Calculated properties

According to PET-OMat-S (machine-learned potential), the (100) surface of Cd2SnGeAs4 in I-42m (d_slab = 14.7 Å) has a surface energy σ of 0.52 J m⁻². According to HSE06 hybrid DFT, Cs2CdGeS3O in P1 has a volume per atom of 28.6 A^3/atom. According to r2SCAN meta-GGA, HfZr3Ni4Au2 in Amm2 has a calculated density of 11.14 g/cm3, an average distance from each atom to its closest neighbor of 2.568 angstrom, an a-axis length of 3.310 angstrom, a unit-cell edge length b of 9.871 angstrom, a unit-cell parameter c of 9.863 angstrom and a mean interatomic distance between hafnium and its 6 nearest neighbouring atoms of 2.638 angstrom. According to PBEsol+DMFT, a neutral V_Ga center in HfCo2Ga in P6_3/mmc (32-atom supercell) has a maximum long-time d-shell magnetic moment in the paramagnetic phase of 0.441 μB and an instantaneous d-shell moment (maximum over sites) of 1.476 μB. According to MACE-MPA-0 (machine-learned potential), SnGe2S3 in P2_1/m (remark: doubtful: it relaxed to a cell whose proportions differ from the given one's by over 8%) has an enthalpy of formation of -0.30 eV per atom. At the r2SCAN meta-GGA level, a neutral In vacancy in Mg9In2Sn in P4/mmm (24-atom cell, from the pure elements) shows a defect formation enthalpy ΔH_f of 1.59 eV. According to r2SCAN+SOC, Sn3Si6C in Imm2 (remark: doubtful: it includes the strain energy of another functional's geometry) has an enthalpy of formation of 0.37 eV per atom. According to DFT (PBEsol), a Ti_V center (site 4 of 4) in V15Rh in Pm-3m (1 of 30 replaced) has a substitution energy E_sub of 0.25 eV. According to r2SCAN meta-GGA, a Cu_Pt center in PtZn3 in Pm-3m (1 of 8 replaced) (remark: doubtful) has a substitution energy E_sub of 1.46 eV. According to HSE06 hybrid DFT, a neutral V_F center in barium hexafluorosilicate in Fm-3m (32-atom supercell) has a theoretical largest E_g near the Fermi energy of 5.758 eV, a theoretical HOMO-LUMO energy gap ΔE_HL of 2.241 eV, a M_tot per cell of 1 μB and a largest on-site spin moment of 0.091 μB. At the MACE-MPA-0+D3(BJ) (machine-learned potential) level, a neutral O_i center in BaTi2Nb2O6 in P4/mmm (33-atom cell, μ_i = μ_i(pure element)) shows a defect formation enthalpy ΔH_f of -3.64 eV. At the vdW-DF level, the (010) surface of YSc2CuAl3Ge2 in Amm2 (d_slab = 17.7 Å) shows an electron work function of 3.11 eV. At the HSE06 hybrid DFT level, an O_N center (next to 1 N) in BaWN3 in C2/m (1 of 18 replaced) shows a theoretical largest E_g near the Fermi energy of 1.008 eV and a theoretical HOMO-LUMO energy gap ΔE_HL of 0.000 eV. According to PET-MAD-S 1.6 (machine-learned potential), a neutral V_Te center (next to 3 Ca and 3 Sr) in Sr2Ca3LaTe6 in C2/m (36-atom cell, μ_i = μ_i(pure element)) has a defect formation enthalpy ΔH_f of 4.78 eV. According to MACE-MPA-0 (machine-learned potential), the (11-20) surface of Au2AgInSb in P3m1 (d_slab = 8.6 Å) has a surface energy σ of 0.44 J m⁻². According to DFT (PBEsol), a neutral Ga vacancy in ScPtGa in P-6m2 (36-atom cell, from the pure elements) (remark: doubtful) has a defect formation enthalpy ΔH_f of 2.33 eV. According to DFT-LDA, a neutral H_i center in Pt4Pd4Bi in I4/mmm (27-atom cell, μ_i = μ_i(pure element)) (remark: doubtful: it includes the strain energy of another functional's geometry) has a defect formation enthalpy ΔH_f of -0.43 eV. At the rMS-RPBEl level, the (010) surface of Ga2Al3AsSb4 in Cm (d_slab = 4.3 Å) shows a theoretical band gap E_g of 1.60 eV. At the HSE03 level, the (010) surface of TbH2O2Cl in P2_1/m (d_slab = 3.6 Å) (remark: not the ground state; doubtful: the cells may differ in a second way, such as a distortion that only some of them made, so their differences needn't come from the stated change) shows a conduction band minimum below the vacuum level of 1.57 eV. According to HSE06 hybrid DFT, a neutral N vacancy in HfZrN2 in Pmmn (32-atom cell, from the pure elements) (remark: doubtful: it includes the strain energy of another functional's geometry) has a defect formation enthalpy ΔH_f of 3.52 eV. According to r2SCAN meta-GGA, a Mg_Na center in sodium gallate in I-42d (1 of 8 replaced) has an a-axis length of 5.079 angstrom, a unit-cell parameter c of 7.973 angstrom, a mean distance between the dopant and its 4 nearest neighbours of 2.079 angstrom and a volume change per atom of -0.155 %. At the DFT-LDA level, a Pt_Ir center in D019 MoIr3 (1 of 18 replaced) (remark: doubtful: it includes the strain energy of another functional's geometry) shows a substitution energy E_sub of 0.35 eV. According to r2SCAN meta-GGA, a Mg_Fe center (next to 8 Fe) in D03 Fe3Ga in Fm-3m (1 of 24 replaced) has an a-axis length of 5.825 angstrom, a mean distance between the dopant and its 8 nearest neighbours of 2.555 angstrom and a volume change per atom of 1.559 %. According to WC, a neutral Zr vacancy in HfZrAg in P4/nmm (24-atom cell) has a density of states within about 0.4 eV of the Fermi energy of 0.970 states/eV per atom.